First-principles data

| Formula | System | Theory | Remark | Result |
|---|---|---|---|---|
| clean (-111) facet of m-HfO2 | etch step *Hf + *OH + HBr(g) → *Hf-Br + H2O(g) (HBr turning OH into H2O; once the site has reacted with 1 HBr), periodic surface cell, 1.31 nm² in area | r2SCAN+rVV10 | - | ZPE(TS) − ZPE(adsorbed state) -0.02 eV; ZPVE correction to the saddle-point energy relative to isolated reactants 0.03 eV; zero-point energy change upon adsorption prior to reaction 0.05 eV |
| clean germanium (100) surface with buckled Ge-Ge dimers and p(2×2) periodicity | etch step CH3F(g) → CH3 (on 1 Ge) + F (on 1 Ge) (CH3F breaking its C-F bond), periodic surface cell, 1.28 nm² in area | r2SCAN+rVV10 | - | ZPE(TS) − ZPE(adsorbed state) -0.06 eV; ZPVE correction to the saddle-point energy relative to isolated reactants -0.02 eV; zero-point energy change upon adsorption prior to reaction 0.04 eV; zero-point correction to ΔEr, infinitely separated reactants to product -0.02 eV |
| OH,H-co-terminated Si(100)-(2×1), one OH and one H per dimer, with same-side placement of every OH in the row | etch step (*Si)2(*SiH)Si(OH) + HCl(g) → (*Si)(*SiH)SiCl(OH) + *SiH (HCl breaking the Si-Si back bond), periodic surface cell, 1.18 nm² in area | r2SCAN+rVV10 | - | ZPE(TS) − ZPE(adsorbed state) -0.08 eV; ZPVE correction to the saddle-point energy relative to isolated reactants -0.03 eV; zero-point energy change upon adsorption prior to reaction 0.05 eV; zero-point correction to ΔEr, infinitely separated reactants to product 0.06 eV |
| amorphous SiO2 with 4.1×10¹⁴ OH/cm² | reaction O-H* + (O)2Zr(C5H5)(NMe2)* → (O)3Zr(C5H5)* + HNMe2 (later ligand exchange; following O-H* + ZrCp(NMe2)3 → O-Zr(C5H5)(NMe2)2* + HNMe2 and then O-H* + O-Zr(C5H5)(NMe2)2* → (O)2Zr(C5H5)(NMe2)* + HNMe2; the grafted Zr is bonded to two O of the surface), slab model with a 1.45 nm² lateral cell | r2SCAN+rVV10 | one patch of a glass that a learned potential made | zero-point correction to the activation barrier -0.11 eV |
| 2×1-reconstructed clean Si(001) | reaction H2O(g) → OH* + H* (dissociative adsorption; OH goes to the Si atom and H to the Ge atom) at the two atoms of one dimer (bare Si and bare Ge), slab model with a 2.36 nm² lateral cell | r2SCAN+rVV10 | - | change in activation energy on including ZPE, with the adsorbed state as the initial state -0.16 eV; ΔE_ZPE of the TS with respect to the separated reactants -0.05 eV; ZPE shift of the initial-state adsorption energy (before reaction) 0.11 eV; change in the product's energy relative to the separated reactants on including ZPE 0.01 eV |
| α-Al2O3(0001), hydroxylated, 15.3 bridging OH groups/nm² | reaction O-H* + Hf(NEt2)4 → O-Hf(NEt2)3* + HNEt2 (first ligand exchange), slab model with a 1.37 nm² lateral cell | r2SCAN+rVV10 | - | change in activation energy on including ZPE, with the adsorbed state as the initial state -0.10 eV; ΔE_ZPE of the TS with respect to the separated reactants -0.10 eV; ZPE shift of the initial-state adsorption energy (before reaction) 0.00 eV |
| fluorinated anatase TiO2(001), with 4.7 terminal F per nm² | etch step HBr(g) → Br (on 1 Ti) + H (on 1 O) (HBr splitting its H-Br bond, starting over Ti and O), periodic surface cell, 1.28 nm² in area | r2SCAN+rVV10 | the saddle covers only a later part of the step | ZPE(TS) − ZPE(adsorbed state) -0.04 eV; ZPVE correction to the saddle-point energy relative to isolated reactants -0.01 eV |
| otherwise adsorbate-free GaAs(110) surface | reaction H2(g) + CH3* → H* + CH4(g) (exchange with a surface group; the molecule's H atom bonds to the surface group's C atom, and the rest of the molecule stays on the surface) at a surface Ga atom, neighbouring As atom carrying H, lateral cell area 1.35 nm² | r2SCAN+rVV10 | - | change in activation energy on including ZPE, with the adsorbed state as the initial state 0.01 eV; ΔE_ZPE of the TS with respect to the separated reactants 0.06 eV; ZPE shift of the initial-state adsorption energy (before reaction) 0.05 eV; ZPE contribution to the overall reaction energy, with reactants and products both at infinite separation 0.15 eV |
| AlN(10-10) passivated with NH2 on Al and H on N, one on each top-layer atom | reaction N-AlEt2* + NH3 → N-AlEt(NH2)* + C2H6 (co-reactant's ligand exchange; following N-H* + AlEt3 → N-AlEt2* + C2H6; the grafted Al is bonded to one N and one NH2 of the surface), slab model with a 0.93 nm² lateral cell | r2SCAN+rVV10 | - | change in activation energy on including ZPE, with the adsorbed state as the initial state -0.11 eV; ΔE_ZPE of the TS with respect to the separated reactants -0.04 eV; ZPE shift of the initial-state adsorption energy (before reaction) 0.08 eV; ZPE contribution to the overall reaction energy, with reactants and products both at infinite separation 0.02 eV |
| O-covered Ru(0001) (1.0 O atoms per nm² on the terrace) | etch step *Ru + *O → RuO(g) (the Ru is an adatom, and takes O from the terrace), periodic surface cell, 1.01 nm² in area | r2SCAN+rVV10 | - | zero-point correction to the activation barrier -0.03 eV |
| H-passivated GaP(001) with a 2×2 reconstruction | reaction Ga(CH3)3(g) + H* → Ga(CH3)2* + CH4(g) (exchange with a surface group; the molecule's C atom bonds to the surface group's H atom, and the rest of the molecule stays on the surface) at a surface P atom, one H atom per surface dimer, 1.18 nm² supercell | r2SCAN+rVV10 | - | change in activation energy on including ZPE, with the adsorbed state as the initial state -0.07 eV; ΔE_ZPE of the TS with respect to the separated reactants -0.02 eV; ZPE shift of the initial-state adsorption energy (before reaction) 0.04 eV; ZPE contribution to the overall reaction energy, with reactants and products both at infinite separation 0.07 eV |
| Cl-covered W(110) (3.5 Cl atoms per nm² on the terrace) | etch step *WOCl2 + *Cl → WOCl3(g) (the W is an adatom, and takes Cl from the terrace), periodic surface cell, 1.13 nm² in area | r2SCAN+rVV10 | - | zero-point correction to the activation barrier 0.00 eV |
| otherwise H-covered 4H-SiC(0001) | reaction H2(g) + Cl* → H* + HCl(g) (exchange with a surface group; the two bonds swap partners) at a surface Si atom, neighbouring Si atom carrying H, lateral cell area 0.98 nm² | r2SCAN+rVV10 | - | change in activation energy on including ZPE, with the adsorbed state as the initial state 0.06 eV; ΔE_ZPE of the TS with respect to the separated reactants 0.09 eV; ZPE shift of the initial-state adsorption energy (before reaction) 0.03 eV; ZPE contribution to the overall reaction energy, with reactants and products both at infinite separation 0.10 eV |
| β-Si3N4(0001) surface with 6.0 NH2 and 6.0 NH groups per nm² | etch step (*N)2(*NH)Si(NH2) + HF(g) → (*N)2(*NH)SiF + NH3(g) (HF replacing NH2), periodic surface cell, 1.50 nm² in area | r2SCAN+rVV10 | - | ZPE(TS) − ZPE(adsorbed state) 0.07 eV; ZPVE correction to the saddle-point energy relative to isolated reactants 0.15 eV; zero-point energy change upon adsorption prior to reaction 0.08 eV; ZPE(separated products) − ZPE(separated reactants) 0.03 eV |